First-principles data

## B2 CuPd(110) slab, 6.3 Å film
GGA-PBEsol results
mean NN distance: 2.546 Å
vertical distance between the film's topmost and bottommost nuclei: 4.153 Å
minimum interatomic distance: 2.541 Å

## tetragonal Al2NbRuTi(110) slab (I4mm), 6.5 Å film
r²SCAN results
mean NN distance: 2.588 Å
vertical distance between the film's topmost and bottommost nuclei: 4.814 Å
minimum interatomic distance: 2.456 Å

## fluorite cadmium(II) fluoride(110) slab (Fm-3m), 7.7 Å film
GGA-PBE results
mean NN distance: 2.311 Å
vertical distance between the film's topmost and bottommost nuclei: 5.905 Å
minimum interatomic distance: 2.278 Å

## Au (Fm-3m), (111) surface, 11.8 Å film
GGA-PBEsol results
mean NN distance: 2.884 Å
vertical distance between the film's topmost and bottommost nuclei: 9.467 Å
minimum interatomic distance: 2.883 Å